parallel-plate capacitor of wurtzite-type Al0.67Sc0.33N(0001) with both Mo(110) plates grounded, 8 cation planes thick, ordered alloy with zigzag chains of the rarer cation, bcc Mo strained to fit the film, abrupt single-domain model, with Al in place of all the outermost cations at its top interface by RPBE on r²SCAN+rVV10 geometries (remark: not checked against measurements) => change in mean electron barrier of both interfaces on polarization reversal (P_up − P_down) -0.07 eV, energy difference between polarization states (up minus down) 0.04 J/m2